DFT results

pristine tungsten (110) substrate, Sn atom (bonded to 4 N, and to 3 W of the surface) of intact adsorbed Sn(NMe2)4, coverage 0.88 per nm²; r²SCAN on r²SCAN+rVV10 geometries (remark: at best metastable, as a reacted form is lower); Bader charge of Sn (ground state) 1.51 e; Bader charge of Sn (with the core hole, counting its charge) 1.52 e; adsorbate's gain of Bader electrons with the core hole (which overstates the charge transfer) 0.90
OsAl intermetallic (space group Pm3̄m), Sn diffusing by the vacancy mechanism, on Os's site, paired with a vacancy of Os; r²SCAN; Bader charge of Sn (in the lowest state) -0.42 e; magnetic moment of Sn (in the lowest state) 0 μB; relaxation volume (in the lowest state) 7.4 Å³; shortest Sn-Al distance (in the lowest state) 2.73 Å; shortest Sn-Os distance (in the lowest state) 2.85 Å